When CuGaOTe (R3m, No. 160) (at 2 GPa) is calculated with r2SCAN meta-GGA, the calculated Eg is 0.0 eV.

Experimentally, Mn0.50Zn0.50 (alloy, β1, CsCl type, Pm-3m) has an ordered moment of 3.4 μB (for Mn, canted, total Mn moment, neutron diffraction). We ran r2SCAN meta-GGA on MnZn (Pm-3m, No. 221) (remark: not the ground state) and found that its DOS near EF (about ±0.2 eV) is 0.587 states/eV per atom, its average band velocity magnitude at EF is 4.680 10⁵ m/s, its near-EF spin polarization is -47.14 % and its largest local magnetic moment (spin contribution) is 3.583 μ_B.

When Al2Pt (I4/mmm, No. 139) (-3% biaxial strain in the (001) plane, other dimensions held) is calculated with EAM (force field), the E(ε) − E(0) is 20.93 meV/atom and the average of the two in-plane principal stresses (tension taken as positive) is -7.331 GPa.

When a sheet of NbOBrI (+1.5% biaxial strain in its plane) is calculated with SCAN, the E_vac − E_CBM is 4.3 eV.

When FePd (Pm-3m) is calculated with DFT (PBEsol) (remark: not the ground state), the volume is 14 Å³ per atom.

We ran PET-OMAD-S+D3(BJ) (machine-learned potential) on GeS2Se2Sn (Pm, No. 6) (+0.8% uniaxial strain along [001]) (remark: without LO-TO splitting) and found that its highest optical phonon frequency at Γ is 324 cm^-1.

We ran HSEsol on Al2KO6Ta (P4mm, No. 99) and found that its calculated direct band gap is 2.095 eV.

We ran r2SCAN meta-GGA on CsCl-type AuLi (Pm-3m, No. 221) and found that its volume is 15 Å³ per atom.